Computed values

With r²SCAN, we obtain for Y₂NbPt₃Si₄ in P-4m2, #115 an Y 4d orbital occupancy per atom of 2.1, an occupied Y 4d band centre relative to EF of -2.92 eV, a Nb 4d orbital occupancy per atom of 4.4, an occupied Nb 4d band centre relative to EF of -2.36 eV, a Pt 5d orbital occupancy per atom of 8.9 and an occupied Pt 5d band centre relative to EF of -4.61 eV. With r²SCAN, we obtain for Ti₄Ru₇Ge₆ in Im-3m, #229 a lightness (L*) of 80, a CIELAB a* of 1, a b* value of 1 and a chroma (C*ab) of 1. With r²SCAN, we obtain for SrZrPt₂Ga₂ in P-3m1, #164 an absolute value of eQV_zz/h at the zirconium nucleus of 12.9 MHz, a highest nuclear quadrupole resonance frequency of zirconium of 3.88 MHz, a principal component of the electric field gradient at the gallium site of 14.0 ×10²¹ V/m², an asymmetry parameter of the electric field gradient at Ga of 0.00, an absolute value of eQV_zz/h at the gallium nucleus of 57.7 MHz and a highest nuclear quadrupole resonance frequency of gallium of 28.8 MHz. With r²SCAN, we obtain for LaMg₃Ir in P2₁/m, #11 a Fermi-level DOS including spin-orbit effects of 0.50 per eV per atom and an E_coh with spin-orbit coupling of 3.44 eV per atom. Calculations on Tm2Ni2Al in Immm with r²SCAN yield a mean net atomic charge of Tm from Bader analysis of 1.41 e, a mean net atomic charge of Ni from Bader analysis of -1.64 e and a mean net atomic charge of Al from Bader analysis of 0.47 e. Calculations on Sr₄Sn₃VO₁₂ in Fmmm, #69 with r2SCAN+U yield a saturation magnetic polarisation Js of 0.045 T. With r2SCAN+rVV10, we obtain for InHCl in I4/mmm, #139 an ab-plane hole mass of 1.3 m₀ and a hole effective mass along the c axis of 4.9 m₀. With r²SCAN, we obtain for TaFe₄ in I4/m, #87 an abs(m_spin) on Ta (SOC) of 0.59 μ_B, an abs(m_spin) on Fe (SOC) of 2.51 μ_B and a net μ_spin (SOC) of 8.56 μB per formula unit. Calculations on Fr₂NaAlF₆ in R-3m, #166 with r²SCAN yield a me* of 0.41 m₀. Calculations on Ba₂LaGaSe₅ in P-1, #2 with r2SCAN+rVV10 yield an elastic constant C44 of 18.6 GPa, an elastic constant C55 of 18.4 GPa, an elastic constant C66 of 24.6 GPa, an elastic constant C14 of 1.3 GPa, an elastic constant C15 of 0.8 GPa and an elastic constant C16 of -8.6 GPa. Calculations on Ag₃Sc₃TiTe₈ in R-3m, #166 with r2SCAN+rVV10 yield a Te 5s orbital occupancy per atom of 1.8, an occupied Te 5s band centre relative to EF of -11.35 eV, a Te 5p orbital occupancy per atom of 4.7 and an occupied Te 5p band centre relative to EF of -2.92 eV. Calculations on VMnRu₄Si₂ in R-3m, #166 with r²SCAN yield a plasma frequency of 2.86 eV, a r.m.s. Fermi speed of 3.42 ×10⁵ m/s, a bulk resistivity × electron mean free path of 21.9 ×10⁻¹⁶ Ω m², a ħω_p,min of 2.51 eV, a maximum Drude plasma frequency of 3.02 eV and a resistivity–mean free path product along the best axis of 20.4 ×10⁻¹⁶ Ω m².